DFT results

r2SCAN+rVV10 run on amorphous SiO2 with 4.1 OH per nm², band of the Si-O stretch of OH bonded to Si (mixed with the bend of OH bonded to Si; motion of the slab's own bonds; the higher in wavenumber of 2 such; one mode per cell) at the reacting site after the step O-H* + SiMe3(OMe) → O-SiMe2(OMe)* + CH4, 1.5 nm² cell (remark: not checked against measurements; one small patch, and a learned potential made the glass; the product may have lower forms) finished: infrared intensity per cell for polarization perpendicular to the surface = 120 km/mol